DFT results

Crystal	Space group	Theory	Remark	Result
rhombohedral Ni1 Te1 Zn1	R3m	HSE06	-	calculated band gap 0.00 eV
tetragonal As1 La2 P3 Rh4	P-4m2	r2SCAN	-	electrons per atom (filled shells, La 5d) 2.2; electrons per atom (filled shells, La 4f) 0.2; band centre from the Fermi level (filled shells, La 4f) -2.15 eV; electrons per atom (filled shells, Rh 4d) 8.3; band centre from the Fermi level (filled shells, Rh 4d) -3.14 eV; electrons per atom (filled shells, As 4s) 1.5
rhombohedral F6 Li1 Rh1	R-3	r2SCAN shifted to the HSE06 gap	-	calculated onset above band gap 0.07 eV; onset of direct absorption at 10 per μm 2.04 eV; efficiency of an ideal solar cell 0.5 μm thick by direct absorption 11.3 %
tetragonal Al1 Co2 Fe2 Ga1 Mn2	P-4m2	r2SCAN	-	magnetisation 0.71 T; spin polarisation at Fermi level 80 %
tetragonal Mg1 Ni3 Zn2	P4/mmm	r2SCAN	metallic, and in good metals electrons carry most of the heat	bulk over shear modulus 2.10; longitudinal sound speed 5.46 km/s; transverse sound speed 2.95 km/s; mean sound speed 3.29 km/s; Debye temperature 425 K; minimum lattice thermal conductivity 1.2 W/(m K)
C14H8CuN8	Cc	HSE06	-	calculated least direct gap 3.67 eV
triclinic HgC3NH4Br2	P-1	r2SCAN+rVV10	-	electron mass (at 21° from a) 1.1 m_e; electron mass (at 18° from c) 2.6 m_e; electron mass (at 16° from the normal to the ac plane) 4.8 m_e
orthorhombic Ge6 Lu4 Zn5	Cmc2_1	r2SCAN	-	interband ε2 (0.5 eV) 39; interband ε2 (0.75 eV) 26; interband ε2 (1 eV) 21; interband ε2 (1.25 eV) 17; interband ε2 (1.5 eV) 18; interband ε2 (2 eV) 23
tetragonal Al4 Cu1	I4/m	r2SCAN	-	interband ε2 (3 eV) 13; interband ε2 (5 eV) 3.7
triclinic Au5 Bi2 Ga2	P-1	r2SCAN	-	volume 23.3 Å³/atom
trigonal Br6 Cu1 K1 Os1	P312	r2SCAN+rVV10	-	nearest neighbours (Os–Br) 2.49 Å; nearest neighbours (Cu–Br) 2.59 Å; nearest neighbours (K–Br) 3.21 Å
orthorhombic Ga2 Y1 Zn3	Immm	r2SCAN	-	colour CIELAB (L*) 84; colour CIELAB (a*) 0.00; colour CIELAB (b*) 0.00; colour CIELAB (C*) 0.00
triclinic Mg1 O5 Si1 Ti1	P1	r2SCAN	-	elastic constant (C11) 300 GPa; elastic constant (C12) 91.4 GPa; elastic constant (C13) 53.7 GPa; elastic constant (C22) 234 GPa; elastic constant (C23) 71.2 GPa; elastic constant (C33) 198 GPa
monoclinic In1 K3 Se3	C2/m	r2SCAN+rVV10 shifted to the HSE06 gap	-	refractive index at long wavelengths 2.01; electronic permittivity 4.05; refractive index at 589 nm 2.12; birefringence at long wavelengths 0.092; birefringence at 589 nm 0.116; Abbe number 12
La2Ni2O5	P42/m	r2SCAN+U	-	distance to the next valence band 0.00 eV
LiFeSiO4	Pc	r2SCAN+U	-	nearest neighbours (Si–O) 1.63 Å; nearest neighbours (Fe–O) 1.88 Å; nearest neighbours (Li–O) 1.92 Å